formula, space group, functional, remark, relative energy E_rel (reference: I-42m ordering) [meV/atom]
In4AsSb3, Pmm2, AM05, doubtful: it includes the strain energy of another functional's geometry, 1.693
AgCuIn2S4, C2, DFT (PBEsol), -, 0.381
Ag2CdSnSe4, Aem2, DFT (PBEsol), -, 59.54
AgHg2InSe4, P1, DFT (r2SCAN), -, 5.060
Al4AsSb3, Pmm2, DFT (PBEsol), -, 3.677
Cu2BiScSe4, Amm2, DFT (LDA), doubtful: it includes the strain energy of another functional's geometry, -6.381
MgGa2SnN4, Pmm2, r2SCANh, doubtful: it includes the strain energy of another functional's geometry, 46.61
AgCd2GaO4, Ama2, DFT (LDA), doubtful: it includes the strain energy of another functional's geometry, 35.61
Cu2GaAlSe4, Aem2, hybrid DFT (HSE06), doubtful: it includes the strain energy of another functional's geometry, 29.46
HfZr2Pt4Bi4, Ama2, hybrid DFT (HSE06), doubtful: it includes the strain energy of another functional's geometry, 3.247
Cd2SnGeAs4, C2, PET-OMat-S (machine-learned potential), -, -27.50
PbCd2HgSe4, Aem2, hybrid DFT (HSE06), -, 1.384
Hg4SSeTe2, C2, DFT (PBEsol), -, -10.17
Na2InGaTe4, Pmm2, hybrid DFT (HSE06), -, 4.542
BeAg2SnTe4, P1, DFT (LDA), doubtful: it includes the strain energy of another functional's geometry, 4.418
Zn2CrS4, P1, r2SCAN+rVV10, not the ground state; doubtful: it includes the strain energy of another functional's geometry, 115.0
Cu2CdGeS4, C2, WC, doubtful: it includes the strain energy of another functional's geometry, 15.87
Cu2ZnSiTe4, Ama2, hybrid DFT (HSE06), doubtful: it includes the strain energy of another functional's geometry, 4.782
Cu2GaAlS4, C2, DFT (r2SCAN), -, -11.68
In4PAsSb2, Ama2, DFT (r2SCAN), -, 0.130
SrLi2SiTe4, P-421m, DFT (r2SCAN), -, 301.2
Mg2AgAlS4, Ama2, SCAN0, doubtful: it includes the strain energy of another functional's geometry, 40.15
MgLi2SiS4, Aem2, PBEsol+D3(BJ), doubtful: it includes the strain energy of another functional's geometry, 158.2
NaMg2InSe4, Aem2, hybrid DFT (HSE06), doubtful: it includes the strain energy of another functional's geometry, 22.90